[transition-state theory on r2SCAN+rVV10] amorphous TiSi2O6, one NH3 molecule (remark: not checked against measurements; a learned potential made the glass; may hold only below about 10^-7 Pa; uncertain by an order of magnitude or more; a real film may be far more permeable; in some cells one of the path's saddles is unconfirmed, so the barrier may be too low, or a lower path may be missing, or counted from a lower form of the glass): decadic logarithm of the gas permeability coefficient in mol/(m s Pa), low-concentration limit, 25 °C, median of 5 model cells = -22.9